Computed values

## SnCa5S6 (C2/m)
r2SCAN results
bulk modulus: 61 GPa

## PtLa2Ge3 (Pmm2)
r2SCAN results
bulk modulus: 89 GPa

## IrZr5 (C2/m)
r2SCAN results
bulk modulus: 106 GPa

## Al3PdMg3Ge2 (P-62m)
r2SCAN results
bulk modulus: 84 GPa

## Pd3Y2Si2 (C2/m)
r2SCAN results
bulk modulus: 123 GPa

## Ni16Zr6Si7 G-phase
r2SCAN results
bulk modulus: 205 GPa

## SnAg2BaSe3S (P1)
r²SCAN+rVV10 results
bulk modulus: 38 GPa

## AlZnZr6 (P4/mmm)
r2SCAN results
bulk modulus: 99 GPa

## SnPd7As2 (I4/mmm)
r2SCAN results
bulk modulus: 155 GPa

## SrIrF6·2H2O (P21/c)
r2SCAN results
bulk modulus: 25 GPa

## MgSrBaSe3 (Pnma)
r²SCAN+rVV10 results
bulk modulus: 43 GPa

## ErNiAl (P-62m)
r2SCAN results
bulk modulus: 105 GPa